r²SCAN run on GdNiO3 (Pnma), (010) surface finished: surface energy = 1.83 J/m2
r²SCAN run on cubic Ni7GeSi16 (No. 225), (211) facet, non-spin-polarized finished: surface energy = 1.03 J/m2